Computed values

Within HSE06, SrMgS2O8 in R-3 (constrained to the BaMgS2O8 lattice) is found to have a theoretical smallest valence-to-conduction band gap at the same k-point of 7.723 eV. Within HSE06, Mg4ZnCd3Hg4 in P-43m (on the lattice of Mg4ZnCd3In4) is found to have a mean density of states in a window of roughly ±0.4 eV centred on EF of 0.349 states/eV per atom.